MnFeCo₆ [No. 123], -2.4% [110] uniaxial strain by MEAM (force field) -> volume 11.1 Å³/atom
Sc3InN4 [Fmmm] by MACE-MPA-0 (machine-learned potential) -> volume 11.8 Å³/atom
Si₂As₃PO₁₄ [No. 1], (001) in-plane biaxial strain of +1% by PET-OMAD-S (machine-learned potential) -> volume 10.7 Å³/atom
GaPbO₂ [No. 194] by DFT (PBE) -> volume 20.3 Å³/atom